Computed values

Within PBE0-D3(BJ)//ωB97X-D3(BJ), the gas-phase ion-pair formation e⁻ + GeMe2(tBu) → GeMe2⁻ + tBu⁺ + e⁻ (remark: not checked against measurements) is found to have a thermochemical onset at 0 K of 7.86 eV.

Within a collision-limit estimate on PBE0-D3(BJ) with Lindemann falloff, the gas-phase reaction cyclo[C(CH2)CHCHCHCH] → cyclo[C(CH2)CHCCHCH] + H (remark: not checked against measurements) is found to have a log10 of an upper bound on the rate constant in s⁻¹ at 300 °C, in 100 Pa of N₂ of -25.8.

Within LDA on rescaled PBEsol geometries, a (111) slab of iridium (No. 225) (unreconstructed) (remark: not checked against measurements) is found to have an E_vac − EF of 5.86 eV. In the lab, Ir (fcc, Fm-3m) shows a work function of 5.79 eV ((111) face, field emission).

the gas-phase reaction Sn(NEtMe)4 → Sn(NEtMe)3 + NEtMe was studied in ωB97M-V//PBE0-D3(BJ) (remark: not checked against measurements), where its bond dissociation enthalpy (BDE) at 298 K equals 245.4 kJ/mol, its Gibbs free energy of reaction at 298 K and 1 bar equals 183 kJ/mol, its Gibbs free energy of reaction at 500 K and 1 bar equals 140 kJ/mol and its Gibbs free energy of reaction at 700 K and 1 bar equals 97 kJ/mol.

Within r2SCAN on HSE06 geometries, the vacancy–As complex (V_C–As_Si) in 4H-carborundum (4H polytype, charge +2, spin 1/2, on the hexagonal site of C and the hexagonal site of Si, about C3v symmetry) is found to have a spin population summed over all As atoms of 0.22 electrons, a spin population summed over all C atoms of 0.32 electrons and a spin population summed over all Si atoms of 0.46 electrons.

Within ωB97X-D3(BJ), gaseous GeMe3(dmae) (name: (2-dimethylaminoethoxy)trimethylgermane) is found to have a Hirshfeld partial charge on germanium of 0.46 e, a Hirshfeld charge on each CH3 ligand of -0.10 e and a Hirshfeld charge on the 2-dimethylaminoethoxo ligand of -0.18 e.

Within transition-state theory on optB88-vdW//r2SCAN+rVV10, the reaction MoO2Cl2 → MoO2Cl* + Cl* at a full inhibitor layer of HCOOH (bound by HCOOH → CHO2* + ½ H2; 7.2 per nm²), less one molecule per cell, on clean molybdenum (110) surface (1.54 nm² cell, gas at 10 Pa) (remark: not checked against measurements; the product can fall back, so it assumes a further step that takes 1 s; with estimated vibrations) is found to have a log₁₀ of the net reaction rate per surface site (s⁻¹) at 250 °C, side reactions ignored of -7.7, a log₁₀ of the net reaction rate per surface site (s⁻¹) at 400 °C, side reactions ignored of -6.6 and a log₁₀ of the net reaction rate per surface site (s⁻¹) at 550 °C, side reactions ignored of -7.8.

Within harmonic transition-state theory on optB88-vdW//rev-vdW-DF2, the reaction NH* → H* + N* on Si/Ti-terminated C54-TiSi2(131) (axes a < b < c) (remark: the same calculation in rev-vdW-DF2 missed its lab check on barriers) is found to have a log10 of the forward rate constant in s⁻¹ at 200 °C of -2.9, a log10 of the forward rate constant in s⁻¹ at 300 °C of -0.1, a log10 of the forward rate constant in s⁻¹ at 400 °C of 1.9 and a log10 of the reverse rate coefficient in s⁻¹ per surface site at 300 °C, for unit coverages of the reacting species of 0.8.

The O–Si complex (Oᵢ–Si_Ga) in indium gallium zinc oxide (No. 10) (Ga and Zn ordered in rows, charge 0, spin 1/2, about C1 symmetry, nucleus: O with 2 Ga at 1.86 to 2.10 Å and 2 Zn at 1.93 to 2.01 Å, 4.61 Å from the atom with the most spin) was studied in r2SCAN on HSE06 geometries (remark: this charge is never the stable one; in a test radical the isotropic part was over 25% off the all-electron value), where its isotropic ¹⁷O hyperfine constant A_iso equals -9.46 MHz and its anisotropic part b of the ¹⁷O hyperfine interaction (A∥ = a_iso + 2b) equals -4.88 MHz.

Within ωB97M-V//ωB97X-D3(BJ), gaseous NbF5(CO) (name: carbonylpentafluoroniobium) (remark: not checked against measurements; probably too low, as the hole spreads too widely) is found to have a vertical ionisation energy (VIE) of 14.37 eV.

A C atom (in CH3; bonded to 3 H, and to 3 Ru of the surface) of the adsorbed product of the step NMe2* → NMe* + CH3* (earlier: NMe2 is adsorbed alone) on bare Ru(0001) (coverage 0.99 per nm²) was studied in r2SCAN+rVV10 (remark: the product may have lower forms), where its min. C-H bond distance equals 1.11 Å, its maximum bond distance r_max(C–H) equals 1.12 Å, its shortest C–Ru bond length to the surface equals 2.27 Å, its maximum C–Ru bond distance to the substrate equals 2.30 Å and its vertical distance above the highest heavy atom of the adsorbate-free surface equals 1.7 Å.

a substitutional Zr atom in the top layer of Rh(111) was studied in rev-vdW-DF2, where its Zr height above the topmost atoms of the clean surface equals 0.24 Å, its Δr(Zr) relative to the lattice site equals 0.24 Å, its nearest-neighbor Zr–Rh distance equals 2.72 Å, its Bader charge of the zirconium atom equals 1.53 e and its maximum host-atom displacement equals 0.03 Å.

Within rev-vdW-DF2, H abstraction from adsorbed cyclo[CCH₂CHCHCHCHCH₂CH] giving adsorbed cyclo[CCH₂CHCHCHCHCHCH] and adsorbed H on Al-terminated θ-CuAl₂(001) (remark: this method missed its lab check) is found to have an activation energy from the adsorbed reactant of 0.96 eV.

Within HSE06 on r2SCAN geometries, an O atom (neighbours Zn at 2.02 Å (which has 5 O), In at 2.13 Å (5 O), In at 2.17 Å (6 O), In at 2.18 Å (6 O); 2.68 Å from the defect) at interstitial H (charge 0; as H on metal; nearest metals In at 2.0 Å, In at 2.1 Å, Zn at 3.1 Å, In at 3.2 Å and In at 3.5 Å) in amorphous InZnO_x (In/Zn = 5/1) (remark: a learned potential made the glass; the structure isn't a minimum in HSE06; this form is never the stable one in HSE06) is found to have a local s spin magnetization inside the PAW sphere of 0.002 electrons and an on-site p spin magnetisation within the PAW radius of 0.050 electrons.

Within r2SCAN+rVV10, the reaction MoOF5* + H2 → MoHF5(OH)* on amorphous HfO₂ surface with 6.7 OH groups per nm² on which MoF₆ has dissociated into adsorbed MoF₅ and F (one O atom moves from the surface to Mo as the product relaxes) (1.19 nm² cell) (remark: one patch of a glass that a learned potential made; the precursor's own reaction is doubtful) is found to have a QTAIM charge of the reacting O atom at the transition state of -0.89 e and a QTAIM charge of the reacting Mo atom at the transition state of 2.98 e.

Within harmonic transition-state theory on rev-vdW-DF2, the formation of Al(N(CH₃)₂)2Cl* and RuCl(CO)₃* from Al(N(CH₃)₂)2* and RuCl₂(CO)₃* on the Al termination of RuAl(100) (remark: this method missed its lab check on barriers; close to its periodic image, so may depend on the cell's size; a lower path, on which other bonds change too, may exist) is found to have a log10 of the reverse rate coefficient in s⁻¹ per surface site at 300 °C, for unit coverages of the reacting species of 1.1.

Within ωB97M-V/SMD//B3LYP-D4, the third transition state in the aqueous cleavage of the Ge-O bond of Ge(OH)2F-OSiH3 (a cluster model of SiGe's oxide) by HF with H3O⁺ (3 further explicit waters, etchant at 1 mol/L, its parts already together, associative path; at this point: Ge-O forms and H transfer) is found to have a Ge-O Wiberg bond order (bond to the leaving group) of 0.71, a central Ge atomic charge (IAO) of 1.82 e, a leaving O atom charge (IAO) of -0.99 e and a Wiberg bond index of the forming Ge–O bond of 0.08.

Within LC-ωPBE-D3(BJ)/SMD//B3LYP-D4, the aqueous oxidation of the Si-B bond of SiH2(OH)-BH3⁻ (a cluster model of boron-doped silicon) by H2O2 (3 further explicit waters, etchant at 1 mol/L, one-step oxidation) (remark: this method missed its lab check) is found to have a free energy of the pre-reaction complex with respect to the isolated reactants at 25 °C of 25.6 kJ/mol, a Gibbs energy of the transition state relative to the separated reactants (Si-O forms, B-O forms, Si-B breaks, O-O breaks and H transfer, 25 °C) of 171.1 kJ/mol and a product-complex free energy at 25 °C, referenced to the free reactants of -454.6 kJ/mol.

Within PBE0-D3(BJ)//ωB97X-D3(BJ), the gas-phase dissociative ionization e⁻ + SiH2(iBu) → SiH(iBu)⁺ + H + 2 e⁻ (remark: not checked against measurements) is found to have a thermochemical onset at 0 K of 10.50 eV.

the reaction Ti(CH3)Cl3(g) + 5/2 [AlI3]2(g) + 13/2 H2(g) → Al3Ti(s) + AlCl3(g) + Al(CH3)I2(g) + 13 HI(g) was studied in ωB97M(2) with measured sublimation enthalpies and rev-vdW-DF2's formation energy of the solid (remark: the same calculation in ωB97M-V missed its lab check), where its ΔH_rxn(298 K) equals 13.23 eV.

Within LDA, polar o-Hf₀.₅Zr₀.₅O₂ with 6.25% of the cations replaced by Ga and 1.56% of the O sites left vacant as compensation ((001) film at -1% biaxial strain, one quasi-random Hf15Zr15Ga2O63 cell, uniform polarization reversal through the tetragonal structure) (remark: not checked against measurements) is found to have a transition-state energy for polarization switching, relative to the initial polar state of 48.5 meV per formula unit, an E_reversed − E_initial (dopants fixed in place) of 39.2 meV per formula unit and a half the switched polarization along c of 50.8 μC cm⁻².

Within optB88-vdW//rev-vdW-DF2, cleavage of SiClN(CH₃)₂* into N(CH₃)₂* and SiCl* on IrSi(011) terminated by Si (axis convention b < a < c) (remark: the same calculation in rev-vdW-DF2 missed its lab check) is found to have an activation energy from the adsorbed reactant of 0.79 eV.

Within r2SCAN-D4//ωB97X-D3(BJ), dissociative electron attachment to gas-phase Sn(NH₂) giving NH₂⁻ and Sn (remark: not checked against measurements; an atom's spin-orbit lowering may be too small) is found to have a thermochemical onset at 0 K of 2.44 eV.

Within r2SCAN, Al replacing Zn at the I1 fault, (0001) plane, in zinc monoxide (No. 186) (charge +1) is found to have a Bader charge on Al at the site closest to the fault plane of 2.56 e, a d_min(Al–X) at the site nearest the fault plane, X = any neighboring atom of 1.793 Å, an aluminum Bader net charge away from the fault (bulk-like site) of 2.56 e and an Al nearest-neighbour distance far from the fault plane of 1.792 Å.